DFT results

PdIn2Te3 (R-3m) / GGA-PBEsol / density 7.50 g/cm³ / states at Fermi level 0.44 per eV per atom
Pt3YH (#221) / r²SCAN / density 15.66 g/cm³ / energy above competing phases 81 meV/atom / cohesive energy 5.47 eV/atom / states at Fermi level 0.122 per eV per atom